Calculated properties

r²SCAN+U and HSE06 predicts that Fe1 O4 V1 in Cmcm, orthorhombic has an electronic contribution to the dielectric constant of 4.74, a phonon contribution to the static permittivity of 9.75, a n of 2.18, an optical anisotropy Δn of 0.056, a below-bandgap Fresnel reflectance of 0.137 and an electronic polarizability of 9.49 Å³ per formula unit.
HSE06+SOC gives Rh1 S4 Sb1 in C2/m, monoclinic an electrical conductivity per relaxation time σ/τ of the undoped material in its most conductive direction at 900 K of 0.00041 ×10¹⁸ per Ω m s, a σ2/τ (undoped, 900 K) of 0.00036 ×10¹⁸ per Ω m s and an undoped conductivity-to-relaxation-time ratio in the third most conductive principal direction at 900 K of 0.00030 ×10¹⁸ per Ω m s.
r²SCAN predicts that K1 La1 O12 P4 in P21, monoclinic has a stiffness matrix element C46 of -2.5 GPa.
r²SCAN predicts that RbKTl2O2 in Cm has an isochoric specific heat capacity (298 K) of 0.249 J/(g K).
r²SCAN+SOC gives electrons in TbAuSn in P63mc (remark: The undoped crystal's own electrons and holes change the coefficient by 10 μV/K or more up to 10²¹ per cm³ at 300 K, up to 10²¹ at 600 K and up to 10²¹ at 900 K, and the second set's often at heavier doping and lower temperature too. Those values hang on the overlap, and on giving electrons and holes the same relaxation time. r2SCAN can close a real gap. In the DFT code and without spin-orbit coupling, HSE06 gives these bands no gap) a peak τ-scaled power factor σS²/τ at 300 K of 6.5 ×10¹⁰ W/(m K² s), a peak τ-scaled power factor σS²/τ at 600 K of 17 ×10¹⁰ W/(m K² s) and a peak τ-scaled power factor σS²/τ at 900 K of 23 ×10¹⁰ W/(m K² s).
r²SCAN+rVV10 predicts that Ba2 Bi1 Ca2 O1 Sb1 in I4mm, tetragonal (remark: without LO-TO splitting) has a top zone-centre optical mode of 294 1/cm.
r²SCAN+U and HSE06 predicts that inverse weberite MnFeF5·2H2O has a strongest infrared line wavenumber of 3640 1/cm, a band strength A of the most intense IR absorption of 1809 km/mol, a total infrared intensity of 6782 km/mol and a max. polar LO freq. of 3679 1/cm.
r²SCAN+rVV10 predicts that Mg1 Sb1 in Pbca, orthorhombic has a root-mean-square displacement of Mg along one axis at 0 K of 0.065 angstrom and a root-mean-square displacement of Sb along one axis at 0 K of 0.043 angstrom.
r²SCAN+U gives weberite-type Ag2CoGaF7 (remark: has imaginary modes) a phonon ω_min (imaginary modes negative) of -22 1/cm and a highest lattice vibrational frequency of 595 1/cm.
r²SCAN+U gives C2 Ni1 O4 in P21/c, monoclinic (at a temperature of 600 K) a lattice thermal conductivity κL of 3.8 W/m·K, a κ_lat without phonon-isotope scattering of 3.8 W/m·K, a lattice thermal conductivity of a polycrystal with 100 nm grains of 3.3 W/m·K, a lattice thermal diffusivity αL of 1.1 mm²/s, a CV/V of 3.37 MJ/(m³ K) and an anharmonic phonon line width in % of frequency (heat-capacity-weighted average) of 4.1.
r²SCAN+SOC predicts that B4 Dy1 Mo1 in Pbam, orthorhombic (remark: The undoped crystal's own electrons and holes change the coefficient by 10 μV/K or more up to 10¹⁸ per cm³ at 300 K, up to 10¹⁹ at 600 K and up to 10²⁰ at 900 K, and the second set's often at heavier doping and lower temperature too. Those values, of which some even have their sign reversed, hang on the gap, and on giving electrons and holes the same relaxation time. r2SCAN usually makes a gap too narrow. In the DFT code and without spin-orbit coupling, HSE06 gives these bands a gap of 0.49 eV) has an intrinsic electrical conductivity divided by the relaxation time at 300 K of 0.018 ×10¹⁸ per Ω m s, an intrinsic electrical conductivity divided by the relaxation time at 600 K of 0.93 ×10¹⁸ per Ω m s and an intrinsic electrical conductivity divided by the relaxation time at 900 K of 4.1 ×10¹⁸ per Ω m s.
r²SCAN predicts that B4 Ta3 in Immm, orthorhombic (remark: without LO-TO splitting) has a top zone-centre optical mode of 773 1/cm.